With r2SCAN, we obtain for an O atom (bonded to 4 Zn; 3.91 Å from the defect) at interstitial H (charge +1; as a hydroxyl; nearest metals Zn at 2.4 Å, Zn at 2.5 Å, Zn at 2.5 Å, Zn at 2.6 Å and Zn at 2.6 Å) in amorphous Ga-Zn-O with Ga:Zn = 1:5 (remark: not checked against measurements; a learned potential made the glass; without the cell's charged background, about 0.2 eV higher per unit of positive charge; with the core hole its sign may differ) an initial-state O 1s core-level binding energy shift relative to the O average in the defect-free film of 0.19 eV and a defect-induced initial-state shift in the O 1s binding energy of the same atom of 0.09 eV.

With PBE0-D3(BJ)/SMD//B3LYP-D4, we obtain for the aqueous reaction H3PO4 + SiH(SiH3)3 → Si(SiH3)3(OP(O)(OH)2) + H2 (undissociated molecules at 1 mol/L in pure water, no explicit solvent) (remark: checked against only a few measurements) a ΔG of reaction (25 °C) of -27.0 kJ mol⁻¹.